First-principles data

formula	case	theory	new Sn-Ge bond length in the product [Å]	new Sn-H bond length in the product [Å]
H-covered Ge(001)-2×1	reaction SnCl2(g) + H* → SnHCl2* (insertion in a surface bond) at a surface Ge atom, 2.56 nm² cell	r2SCAN+rVV10	2.60	1.71